Calculated properties

Formula & Symmetry & Case & Theory & Result \\
\hline
ScWP2 & P21/c & - & the learned potential PET-MAD, at its own relaxed structure and not DFT's & volume after relaxation with a machine learning potential 16.59 Å³/atom; ML-potential energy of formation for structures optimised with the same potential -0.930 eV atom⁻¹; ML-potential decomposition energy (negative if stable, all structures relaxed with the same potential) 125 meV/atom \\
Mn3VTe4 & P63/mmc & - & r²SCAN+rVV10 & formation energy from the elements -0.57 eV atom⁻¹ \\
Bi1 O1 Y1 & P2/m & - & r²SCAN+rVV10 & mass density 7.86 g/cm3; decomposition energy (negative if stable) 44 meV/atom; cohesive energy per atom 5.69 eV atom⁻¹; DOS at E$_{F}$ 0.20 per eV per atom \\
Ga1 O4 V2 & C2/c & - & r²SCAN+U & max. atomic moment 1.99 Bohr magnetons; saturation magnetisation μ_0M_s 0.00 T; lowest energy among non-FM spin configurations, referenced to FM -135 meV per magnetic atom \\
Ge3 N5 Sc1 & P2$_{1}$/m & spin polarisation off & r2SCAN meta-GGA & mass density 4.95 g/cm3; cohesive energy per atom 4.95 eV atom⁻¹ \\
Cu1 Fe1 O8 Rh4 & F-43m & - & r²SCAN+U & formation energy from the elements -1.05 eV atom⁻¹ \\
C1 O2 Ti2 & C2/c & - & r²SCAN+rVV10 & mass density 4.38 g/cm3; decomposition energy (negative if stable) 295 meV/atom; cohesive energy per atom 6.81 eV atom⁻¹ \\
Bi3 Ce1 Ir4 O14 & R-3m & - & r2SCAN meta-GGA & cell volume per atom 12.5 Å³/atom \\
TiVO4(NO3) & P63mc & - & r²SCAN+rVV10 & formation energy from the elements -1.82 eV atom⁻¹ \\
Ag2 As2 V1 & P-4m2 & - & r²SCAN+rVV10 & cell volume per atom 20.3 Å³/atom \\
N4 O2 Sc4 Zr1 & C2/m & - & HSE06 hybrid DFT & computed smallest direct gap 2.29 eV \\
InAlN2 & I-42d & - & r2SCAN meta-GGA & net magnetic moment μ 0.00 μB/atom \\